Simulation summary

Compound	Symmetry	Functional	Monolayer ionization potential [eV]	ΔE$_{vac}$ across an isolated layer [eV]	Theoretical bandgap difference ΔE$_{g}$ (isolated layer minus bulk crystal) [eV]	Total magnetic moment per area of an isolated single layer [μB per nm²]	Area-normalized exfoliation energy [meV/Å²]
Ta$_{2}$Se	P$\bar{3}$m1, #164	vdW-DF-cx	5.18	0.00	0.00	0	28.3